First-principles data

Task: estimate the DFT (r2SCAN) result for CaFeRuGe2 (I-4m2).
Answer: DOS near E<sub>F</sub> (about ±0.2 eV) 0.373 states/eV per atom, electron spin polarization in an energy window around E<sub>F</sub> -3.95 % and largest single-site spin moment (m<sub>max</sub>) 2.657 μ_B

Task: estimate the DFT (PBEsol) result for monoclinic CoRhRu<sub>2</sub> (P2/m, monoclinic) (lattice fixed to that of Ru<sub>2</sub>RhPt).
Answer: DOS near E<sub>F</sub> (about ±0.2 eV) 1.401 states/eV per atom, average band velocity magnitude at E<sub>F</sub> 3.824 10⁵ m/s, electron spin polarization in an energy window around E<sub>F</sub> 1.02 %, largest single-site spin moment (m<sub>max</sub>) 1.035 μ_B, free-carrier plasma energy averaged over all directions 7.489 eV and ⟨ρλ⟩ (orientational average) 4.548 10⁻¹⁶ Ω m²

Q: What does DFT (PBEsol) give for InGa2N2As (P3m1) (at 5 GPa)?
A: The DOS near E<sub>F</sub> (about ±0.2 eV) is 0.099 states/eV per atom.

Q: What does DFT (r2SCAN) give for cubic PbPd<sub>2</sub>Mn (Fm-3m, cubic) (ε<sub>biax</sub> = +2.4% in the (001) plane)?
A: The DOS near E<sub>F</sub> (about ±0.2 eV) is 0.457 states/eV per atom, the average band velocity magnitude at E<sub>F</sub> is 7.010 10⁵ m/s, the electron spin polarization in an energy window around E<sub>F</sub> is -0.54 %, the largest single-site spin moment (m<sub>max</sub>) is 4.387 μ_B and the mean biaxial stress (tension positive) is 1.149 GPa.

Task: estimate the LDA+SOC result for cubic RhPt<sub>3</sub> (Pm-3m, cubic) (lattice fixed to that of Mn<sub>3</sub>Rh).
Answer: DOS near E<sub>F</sub> (about ±0.2 eV) 1.096 states/eV per atom

Q: What does SCAN give for V2CSn (P63/mmc) (on the lattice of V2CGe)?
A: The DOS near E<sub>F</sub> (about ±0.2 eV) is 0.590 states/eV per atom.

Task: estimate the DFT (LDA) result for tetragonal PbPtAl<sub>2</sub>Sr (I4mm, tetragonal).
Answer: DOS near E<sub>F</sub> (about ±0.2 eV) 0.338 states/eV per atom

Q: What does DFT (PBEsol) give for cubic V<sub>4</sub>NbMo (F-43m, cubic) (remark: doubtful: the average over energy may be far from the value at the Fermi level itself, and can even change the other way)?
A: The DOS near E<sub>F</sub> (about ±0.2 eV) is 0.603 states/eV per atom.